1. Li₈PoTe₃ (space group #221): r2SCAN mean electron effective mass 0.34 m_e
2. AlInSc₂N₄ (space group #160): r2SCAN mean electron effective mass 0.48 m_e
3. MnGe₄S₂Se₃ (space group #160): HSE06 (remark: not the ground state) mean electron effective mass 0.30 m_e
4. ZrTe₂S₆ (space group #12): HSE06+D3(BJ) mean electron effective mass 0.55 m_e
5. Na2ZnGeS3Te (space group Cm): PBEsol mean electron effective mass 0.22 m_e
6. Ge₄S₂SeTe (space group #99): v2-sregTM mean electron effective mass 0.24 m_e
7. MoWTeSe₃ (space group #6): rev-vdW-DF2 mean electron effective mass 0.64 m_e
8. Be₄SeS₃ (space group #107): r2SCAN mean electron effective mass 0.53 m_e
9. Na3Ag3SbAs (space group R3m): r2SCAN mean electron effective mass 0.18 m_e
10. AuBGeO4 (space group I-4): PBEsol mean electron effective mass 0.36 m_e
11. SnC₂N₂O₂ (space group #2): r²SCAN+rVV10 (remark: doubtful) mean electron effective mass 1.84 m_e
12. TiAu₂BaTe₄ (space group #23): r2SCAN (remark: doubtful) mean electron effective mass 1.27 m_e
13. YBi3O4Se2 (space group Amm2): r2SCAN (remark: doubtful) mean electron effective mass 0.36 m_e
14. Hg₅CdTe₆ (space group #157): HSE06 (remark: doubtful: the gap is so narrow that the bands may be inverted) mean electron effective mass 0.02 m_e
15. AlGa₄In₂Sb₇ (space group #44): r2SCAN mean electron effective mass 0.03 m_e
16. VIrGe (space group F-43m): r2SCAN mean electron effective mass 0.42 m_e